Simulation summary

With r2SCAN, we obtain for Al₃La₅Pd₂ (Cmcm) a principal EFG component Vzz at the Pd site of 19.6 ×10²¹ V/m², a (Vxx − Vyy)/Vzz at the Pd site of 0.09, an abs(CQ) for Pd of 314 MHz and a highest ν_NQR(Pd) of 93.9 MHz.
Calculations on Ca₄Zn (P4̄2₁c) with r2SCAN yield a principal EFG component Vzz at the Ca site of -2.09 ×10²¹ V/m², a (Vxx − Vyy)/Vzz at the Ca site of 0.15, an abs(CQ) for Ca of 2.07 MHz, a highest ν_NQR(Ca) of 0.442 MHz, a principal EFG component Vzz at the Zn site of -0.79 ×10²¹ V/m² and a (Vxx − Vyy)/Vzz at the Zn site of 0.00.
With r2SCAN, we obtain for Au₆MgPd (Fmmm) a principal EFG component Vzz at the Mg site of -0.13 ×10²¹ V/m², a (Vxx − Vyy)/Vzz at the Mg site of 0.85, an abs(CQ) for Mg of 0.604 MHz, a highest ν_NQR(Mg) of 0.164 MHz, a principal EFG component Vzz at the Pd site of 4.94 ×10²¹ V/m² and a (Vxx − Vyy)/Vzz at the Pd site of 0.40.
With r2SCAN, we obtain for MgPt₂Sc (Cmmm) a principal EFG component Vzz at the Sc site of 1.59 ×10²¹ V/m², a (Vxx − Vyy)/Vzz at the Sc site of 0.34, an abs(CQ) for Sc of 8.44 MHz, a highest ν_NQR(Sc) of 1.79 MHz, a principal EFG component Vzz at the Mg site of -0.36 ×10²¹ V/m² and a (Vxx − Vyy)/Vzz at the Mg site of 0.39.